We ran r²SCAN+rVV10 on a Zr atom (bonded to 3 N and 5 C, and to N of the surface) of intact adsorbed ZrCp(NMe2)3 on bare, distorted (100) surface of cubic TaN (coverage = 0.65/nm2) (remark: the thin slab distorts; the surface is metastable, as it has a lower form) and found that its shortest Zr–N bond is 2.19 angstrom, its longest Zr–N bond length is 2.40 angstrom, its shortest Zr–C bond is 2.55 angstrom, its longest Zr–C bond length is 2.70 angstrom, its d(Zr–N_surf) is 2.11 angstrom and its height above the topmost non-hydrogen atom of the adsorbate-free surface is 2.3 angstrom. When a Zr atom (in C9H17N2Zr; bonded to 2 N and 5 C, and to 2 F of the surface) of reacted ZrCp(NMe2)3 (split into C9H17FN2Zr (with F from the slab, on F) and C2H6N (on Si)) on 2×1-reconstructed Si(100) slab with both atoms of every dimer singly F-terminated (coverage = 0.85/nm2) is calculated with r²SCAN+rVV10 (remark: other products may be lower), the shortest Zr–N bond is 2.03 angstrom, the longest Zr–N bond length is 2.05 angstrom, the shortest Zr–C bond is 2.51 angstrom, the longest Zr–C bond length is 2.57 angstrom, the closest Zr–F contact distance to the surface is 2.05 angstrom and the length of the longest bond from zirconium to surface fluorine is 2.66 angstrom. When a Zr atom (in C6H18N3Zr; bonded to 3 N, and to 3 O of the surface) of the adsorbed product of the step Zr(NMe2)4 → Zr(NMe2)3* + NMe2* on clean m-HfO2(-111) (coverage = 0.76/nm2) is calculated with r²SCAN+rVV10 (remark: the product may have lower forms), the shortest Zr–N bond is 2.05 angstrom, the longest Zr–N bond length is 2.22 angstrom, the closest Zr–O contact distance to the surface is 1.98 angstrom, the length of the longest bond from zirconium to surface oxygen is 2.48 angstrom and the height above the topmost non-hydrogen atom of the adsorbate-free surface is 1.2 angstrom.